Simulation summary

Within r2SCAN with HSE06 band edges, a F-for-O substitution in cubic PtIn6Ge2O9 (Fm-3m, no. 225) (Wyckoff position 4b at (0.5, 0.5, 0.5)) is found to have a transition level above valence band (+1/0) of 2.53 eV and a transition level below conduction band (+1/0) of 0.01 eV.
The (10-1) face of monoclinic Sr2PtHfO6 (P21/c, no. 14) (terminated by 2 O over O, from the bulk band edges) was studied in HSE06, where its electron affinity equals 2.7 eV.
Interstitial Na diffusion in monoclinic zirconium oxide (P21/c, no. 14) (charge state +1) was studied in HSE06, where its migration barrier (within the (-1 0 2) plane) equals 2.42 eV.
Within r2SCAN, a neutral Co vacancy defect in orthorhombic CoPt2S4 (Imma, no. 74) (Co-rich growth conditions) is found to have a unrelaxed formation energy of 2.88 eV and a change of net moment of 0.0 μB.
The (001) face of orthorhombic Rb2VO(P2O7) (P212121, no. 19) (terminated by O over O and O, from the bulk band edges) was studied in HSE06, where its ionization potential equals 6.6 eV.
Within r2SCAN, the (011) face of orthorhombic VAu2 (Immm, no. 71) (terminated by half a layer of V over Au) is found to have an outer atoms move out from slab middle (V) of -0.33 Å.
Within r2SCAN, the (211) face of zinc blende beryllium sulphide (terminated by half a layer of BeS over BeS) is found to have a mean surface energy of 1.10 J/m², a filled surface states above valence top of 1.43 eV, an empty surface states below conduction bottom of 0.38 eV and a mean tensile surface stress averaged over directions of -0.1 N/m.
Sb on Sn's site next to a vacancy of Sn in rutile SnO2 (P42/mnm) was studied in r2SCAN (remark: the host may rearrange around Sb_Sn–v_Sn(0); Sb_Sn–v_Sn can rearrange into a lower defect), where its metastable transition level above valence band (0/-1) equals 1.03 eV.
Within r2SCAN, the (01-12) face of rhombohedral Nb2V3Cr (R-3m, no. 166) (terminated by half a layer of V over Nb) is found to have an outer atoms move out from slab middle (V) of -0.12 Å.
Within r2SCAN with HSE06 band edges, interstitial H in BaAl2Ge2O8 (C2/c) is found to have a transition level above valence band (+1/-1) of 4.26 eV and a transition level below conduction band (+1/-1) of 1.67 eV.
A W-for-Sb substitution in trigonal ScTiSbO6 (P-31c, no. 163) was studied in r2SCAN with HSE06 band edges, where its emission width at 300 K (hole capture at charge 0) equals 0.69 eV.
The (110) face of tetragonal Sr5Cu2O8 (I4/mmm, no. 139) (terminated by half a layer of Sr over 4 O) was studied in r2SCAN (remark: The ionisation energy lies outside the usual range, so it may be wrong), where its surface energy equals 1.2 J/m².
A Cs vacancy defect in β-caesium sulphate (4c site at fractional coordinates (0.33, 0.25, 0.91), growth optimized for forming this defect) was studied in r2SCAN with HSE06 band edges (remark: further charges may be stable), where its formation energy with Fermi level in mid gap equals -0.95 eV.
Within r2SCAN, the (001) surface of ZnVSF5 (P-1) (ending in half a plane of S over half a plane of S and Zn) is found to have a surface energy of 0.3 J/m².
Within HSE06, the F–Mg complex (F(O)–Mg(In)) in bixbyite indium sesquioxide (Ia-3, no. 206) (remark: the host may rearrange around Mg_In(+1)) is found to have a binding energy (positive if they attract) (Fermi level at the host's own trapped hole's level) of 0.04 eV.
Within HSE06, a Mg vacancy defect in α-magnesium sulphate (remark: further charges may be stable) is found to have a transition level above valence band (-1/-2) of 1.62 eV and a transition level below conduction band (-1/-2) of 6.17 eV.